DFT results

compound	case	theory	remark	barrier to diffuse 10 Å from its lowest-energy site [eV]
Co interstitial in a-HfSiO₄	charge +2, mean over cells	PBEsol on r²SCAN geometries	not checked against measurements; a learned potential made the glass	1.68
one additional Na atom in an H-free amorphous SiOC network with 9% C	charge +1, mean over cells	PBEsol on r²SCAN geometries	not checked against measurements; the glass is a bond-switching model	0.56
additional copper atom in an amorphous SiBCN matrix containing 8% hydrogen	charge +1, mean over cells	HSE06 on r²SCAN geometries	not checked against measurements; the glass is a bond-switching model; the guest binds to a flaw of the glass in some cells; may be too low, as a lower state was found	1.69
an extra Cu atom in amorphous WO3	charge +2, mean over cells	r2SCAN meta-GGA	not checked against measurements; a learned potential made the glass; a lower path may be missing	1.94
an extra Al atom in amorphous LaAlO3	charge +1, mean over cells	PBEsol on r²SCAN geometries	not checked against measurements; a learned potential made the glass; a saddle is unconfirmed	2.98
La interstitial in a-Ta₂O₅	charge +3, mean over cells	r²SCAN+rVV10 on r²SCAN geometries	not checked against measurements; a learned potential made the glass; a lower path may be missing	3.40
an extra Co atom in organosilicate glass (SiCOH) with one methyl group to each Si	charge +1, mean over cells	r2SCAN meta-GGA	not checked against measurements; the glass is a bond-switching model; a saddle is unconfirmed	0.91
extra Ga atom in amorphous phosphosilicate with eight Si per P	charge +1, mean over cells	r²SCAN+rVV10 on r²SCAN geometries	not checked against measurements; the glass is a bond-switching model	1.14
Na interstitial in a-Y₂O₃	charge +1, mean over cells	r²SCAN+rVV10 on r²SCAN geometries	not checked against measurements; a learned potential made the glass	2.59
Mg interstitial in a-TiO₂	charge +2, mean over cells	r2SCAN meta-GGA	not checked against measurements; a learned potential made the glass	2.35
interstitial Rh in a-SiCN:H with 39 at.% H	charge +1, mean over cells	HSE06 on r²SCAN geometries	not checked against measurements; the glass is a bond-switching model; a lower path may be missing	2.70
Zn interstitial in a-SiO₂	charge 0, mean over cells	DD-PBE0 on r²SCAN geometries	not checked against measurements; a learned potential made the glass	1.23
Mo_i in CDO (SiCOH), CH3/Si = 2/3	charge +1, mean over cells	r2SCAN meta-GGA	not checked against measurements; the glass is a bond-switching model; a lower path may be missing; a saddle is unconfirmed	2.04
Tl_i in CDO (SiCOH), CH3/Si = 2/3	charge +1, mean over cells	PBEsol on r²SCAN geometries	not checked against measurements; the glass is a bond-switching model	0.74
interstitial Cu atom in porous organosilicate glass (SiCOH) with two methyls per three Si atoms	charge +1, mean over cells	HSE06 on r²SCAN geometries	not checked against measurements; the glass is a bond-switching model	0.79
extra Na atom in amorphous phosphosilicate with eight Si per P	charge +1, mean over cells	r2SCAN meta-GGA	not checked against measurements; the glass is a bond-switching model	0.91
an extra Mo atom in amorphous Nb2O5	charge +6, mean over cells	r2SCAN meta-GGA	not checked against measurements; a learned potential made the glass; a saddle is unconfirmed; a lower path may be missing	4.34
one Rh interstitial in FSG (SiOF) with 7% F	charge +1, mean over cells	DD-PBE0 on r²SCAN geometries	not checked against measurements; the glass is a bond-switching model	0.51
Al interstitial in a-ZnSnO₃	charge +3, mean over cells	DD-PBE0 on r²SCAN geometries	not checked against measurements; a learned potential made the glass	2.64
an extra Na atom in organosilicate glass (SiCOH) with one methyl group to each Si	charge +1, mean over cells	r2SCAN meta-GGA	not checked against measurements; the glass is a bond-switching model	0.76
an extra Na atom in amorphous GeO2	charge +1, mean over cells	r2SCAN meta-GGA	not checked against measurements; a learned potential made the glass	0.45
an extra Ga atom in amorphous SiOₓ with x = 1.5	charge +1, mean over cells	r2SCAN meta-GGA	not checked against measurements; the glass is a bond-switching model	0.88
an extra Na atom in amorphous Si3N4	charge +1, mean over cells	PBEsol on r²SCAN geometries	not checked against measurements; a learned potential made the glass; the guest binds to a flaw of the glass in some cells; a lower path may be missing	3.16
single In interstitial in low-density amorphous SiO₂	charge +1, mean over cells	r2SCAN meta-GGA	not checked against measurements; the glass is a bond-switching model	0.33
interstitial Sn in OSG (SiCOH) (a quarter of bridging linkages CH₂)	charge 0, mean over cells	PBEsol on r²SCAN geometries	not checked against measurements; the glass is a bond-switching model	2.12
interstitial Mg atom in porous organosilicate glass (SiCOH) with two methyls per three Si atoms	charge +2, mean over cells	DD-PBE0 on r²SCAN geometries	not checked against measurements; the glass is a bond-switching model	1.98
an extra Zn atom in amorphous silicon oxycarbide with 9% C and no H	charge 0, mean over cells	r²SCAN+rVV10 on r²SCAN geometries	not checked against measurements; the glass is a bond-switching model; a lower path may be missing	1.59
an extra Ru atom in amorphous HfSiO4	charge +2, mean over cells	HSE06 on r²SCAN geometries	not checked against measurements; a learned potential made the glass	2.09
Al interstitial in a-Si₂N₂O	charge 0, mean over cells	r2SCAN meta-GGA	not checked against measurements; a learned potential made the glass; a saddle is unconfirmed; a lower path may be missing; charge or spin leaves the guest in some cells; the guest binds to a flaw of the glass in some cells	4.49
one Sr interstitial in FSG (SiOF) with 7% F	charge +2, mean over cells	HSE06 on r²SCAN geometries	not checked against measurements; the glass is a bond-switching model	0.89
additional lithium atom in an amorphous SiBCN matrix containing 8% hydrogen	charge +1, mean over cells	r2SCAN meta-GGA	not checked against measurements; the glass is a bond-switching model; the guest binds to a flaw of the glass in some cells	1.21
Sn_i in CDO (SiCOH), CH3/Si = 2/3	charge 0, mean over cells	DD-PBE0 on r²SCAN geometries	not checked against measurements; the glass is a bond-switching model	2.44